{"formula": "ZrRe2", "sg": "P6_3/mmc, No. 194", "xc": "r²SCAN", "worst-axis ρ_0λ [×10⁻¹⁶ Ω m²]": 12.1}
{"formula": "ScSAt", "sg": "Pmmn, No. 59", "xc": "r²SCAN + SOC", "VB spin splitting [meV]": 0.00, "VB spin-splitting coefficient α [eV Å]": 0.00, "SOC-induced conduction-band spin splitting [meV]": 0.00, "CB spin-splitting coefficient α [eV Å]": 0.00}
{"formula": "Cs2PaI4Br2", "sg": "C2/m, No. 12", "xc": "r²SCAN+rVV10", "electron band mass [m_0]": 27.00}
{"formula": "CuAu5Al", "sg": "Cmcm, No. 63", "xc": "r²SCAN", "reflectivity at 450 nm [%]": 57, "reflectivity at 550 nm [%]": 62, "reflectivity at 633 nm [%]": 67, "reflectivity at 650 nm [%]": 68}